DFT results

r2SCAN+rVV10 run on HfO2 (polar orthorhombic, No. 29) doped with Y and Ta on 6.25% and 6.25% of the cation sites respectively, (001) film with εxx = εyy = -2% in the film plane, one Hf28Y2Ta2O64 SQS supercell, homogeneous reversal, former spacer layers carrying the polarization afterwards and former polar layers acting as spacers (remark: this method missed its lab check; real films switch at far lower fields) finished: forward-switching intrinsic Ec, from the steepest gradient of the energy–polarization path = 17.7 MV/cm, backward intrinsic coercive field (maximum-slope estimate from the switching path) = 18.8 MV/cm